Computed values

[SG4] Ag1 Cu1 Ge1 Hg1 Se4 [#82], neutral Ge vacancy, relative to the pure elements, supercell of 32 atoms (remark: doubtful: it includes the strain energy of another functional's geometry): defect formation enthalpy ΔH_f = 2.7 eV